## ZrTa5C5 (Cm)
DFT (r2SCAN) results
density ρ: 12.96 g/cm^3
energy above the convex hull of competing phases: -4 meV per atom
cohesive energy (E_coh): 8.38 eV atom⁻¹
electronic DOS g(EF): 0.29 per eV per atom

## Rh14Mg5B10 (Fmmm)
DFT (r2SCAN) results
density ρ: 7.61 g/cm^3
energy above the convex hull of competing phases: 35 meV per atom
cohesive energy (E_coh): 5.56 eV atom⁻¹
electronic DOS g(EF): 0.18 per eV per atom

## Ir3B2 (Fdd2)
DFT (r2SCAN) results
density ρ: 16.73 g/cm^3
energy above the convex hull of competing phases: 31 meV per atom
cohesive energy (E_coh): 6.96 eV atom⁻¹
electronic DOS g(EF): 0.57 per eV per atom

## alpha-Cs3Sb2Cl9 (P-3m1)
r2SCAN+rVV10 results
density ρ: 3.55 g/cm^3
cohesive energy (E_coh): 3.13 eV atom⁻¹